AlRh in Pm-3m, no. 221, dissolved Ni, rich limits set by the pure elements or spontaneous vacancies, ignoring other compounds
functional: r2SCAN
remark: this method missed its lab check; this route is in doubt
equilibrium activation energy of diffusion by Rh vacancies, from its most stable site (Rh-rich): 6.66 eV
equilibrium activation energy of diffusion by Rh vacancies, from its most stable site (Al-rich): 3.45 eV